First-principles data

the aqueous cleavage of the Si-N bond of Si(NH2)(OH)2-NH2 (a cluster model of silicon nitride) by acid hydrolysis with H3O⁺, 3 further explicit waters, etchant at 1 mol/L, associative path by r2SCAN-D4/SMD//B3LYP-D4 (remark: this method missed its lab check) -> relative Gibbs energy of the post-reaction complex (25 °C, separated reactants as zero) -100.4 kJ mol⁻¹
the reaction CH2CO* → CHCO* + H* on Ir(111) by rev-vdW-DF2 (remark: this method missed its lab check) -> activation energy from the adsorbed reactant 0.38 eV, saddle-point energy with respect to the gaseous reactant -1.46 eV